DFT results

Ca2YbAsCl3 [P4/mmm] was studied in r²SCAN+rVV10, where its energy spacing of the two uppermost valence bands equals 0.00 eV.